Computed values

r2SCAN+rVV10 gives tetragonal FeZr2 an average DOS within approximately ±0.4 eV of the Fermi level of 0.973 states/eV per atom.

HSE06@PBE gives gamma-InSe [R3m] a calculated widest gap in the density of states around EF of 0.777 eV and a calculated energy separation between the highest filled and lowest empty states of 0.777 eV. As measured, it has a band gap of 1.25 eV (γ, single crystal, 298 K, PL peak energy, exfoliated multilayer flake about 20 nm thick, photoluminescence).

GGA-PBEsol predicts that SnSi3CGe3 [Pmm2, #25] has an average DOS within approximately ±0.4 eV of the Fermi level of 0.187 states/eV per atom.

GGA-PBE gives a nanosheet of MoW2S4Se2 [Cm, #8] (1-layer-thick film) a calculated direct gap Eg,dir of 1.784 eV.